Calculated properties

* Sb2Te3 (antimony tritelluride), recoil event initiated on the antimony sublattice, tetradymite-type (R-3m), 6-fold Te coordination of the PKA, 140 atoms, 0 K, r2SCAN+rVV10 lattice constants, PKA direction [-0.84 1 -0.16 -0.28] in four-index hexagonal notation, 14° from the nearest PKA→neighbour bond vector, passing 0.8 Å from the Te atom 3.1 Å along its path, one run with E_PKA = 10.9 eV: r2SCAN molecular dynamics E_kin of the PKA at 863.25 fs 0.05 eV
* ordered In0.5Ga0.5As, recoil event initiated on the indium sublattice, ZB with CuAu ordering, 4 As nearest neighbours, 144-atom cell, 0 K, PKA direction ~3° off [111], 2° off the nearest-neighbour bond, straight-line miss distance 0.1 Å at the As atom 2.6 Å ahead, single run at 10.9 eV: r2SCAN molecular dynamics E_kin of the PKA at 7.85 fs 10.20 eV, E_kin of the PKA at 10.57 fs 9.50 eV, E_kin of the PKA at 16.37 fs 6.99 eV, E_kin of the PKA at 23.47 fs 3.12 eV, E_kin of the PKA at 34.03 fs 0.41 eV, E_kin of the PKA at 49.33 fs 0.04 eV